Calculated properties

Task: estimate the PBEsol+D3(BJ) result for GaAlO3 in R3 (remark: doubtful: it includes the strain energy of another functional's geometry).
Answer: ΔE relative to the R32 configuration -0.604 meV per atom